optB86b-vdW run on Fe4Ga4SiGe (C2/m) (remark: not the ground state; doubtful: it includes the strain energy of another functional's geometry) finished: mixing energy relative to Fe2Ga2Ge and Fe2Ga2Si in the P-3m1 structure = 12.94 meV/atom